Calculated properties

* orthorhombic ZrSBr (Pmmn, no. 59): PBE magnetic moment per atom 0.00 μB per atom